We ran DFT-r2SCAN on Pd5Pt3 (R-3m) and found that its interband ε2 (0.5 eV) is 112, its interband ε2 (0.75 eV) is 63, its interband ε2 (1 eV) is 48, its interband ε2 (1.25 eV) is 38, its interband ε2 (1.5 eV) is 28 and its interband ε2 (2 eV) is 18. When cubic Sr3InN (Pm-3m, cubic) is calculated with r2SCAN+rVV10, the interband ε2 (0.5 eV) is 23, the interband ε2 (0.75 eV) is 11, the interband ε2 (1 eV) is 11, the interband ε2 (1.25 eV) is 9.1, the interband ε2 (1.5 eV) is 5.6 and the interband ε2 (2 eV) is 5.8. When orthorhombic YZn (Cmcm, orthorhombic) is calculated with DFT-r2SCAN, the interband ε2 (3 eV) is 5.8 and the interband ε2 (5 eV) is 7.8. We ran DFT-r2SCAN on SrPdCuSbAs (P4/nmm) and found that its interband ε2 (3 eV) is 9.3 and its interband ε2 (5 eV) is 7.9. We ran DFT-r2SCAN on tetragonal Ca2Rh5AlB2 (P4/mbm, tetragonal) and found that its interband ε2 (0.5 eV) is 77, its interband ε2 (0.75 eV) is 35, its interband ε2 (1 eV) is 26, its interband ε2 (1.25 eV) is 16, its interband ε2 (1.5 eV) is 14 and its interband ε2 (2 eV) is 15. When cubic Cu2ZrGa (Fm-3m, cubic) is calculated with DFT-r2SCAN, the interband ε2 (0.5 eV) is 0.18, the interband ε2 (0.75 eV) is 2.2, the interband ε2 (1 eV) is 6.8, the interband ε2 (1.25 eV) is 11, the interband ε2 (1.5 eV) is 13 and the interband ε2 (2 eV) is 18. We ran DFT-r2SCAN on monoclinic Ta2RuPt6 (C2/m, monoclinic) and found that its interband ε2 (3 eV) is 27 and its interband ε2 (5 eV) is 11. When tetragonal Ca2LaSnN (P4/mmm, tetragonal) is calculated with DFT-r2SCAN, the interband ε2 (3 eV) is 12 and the interband ε2 (5 eV) is 6.8.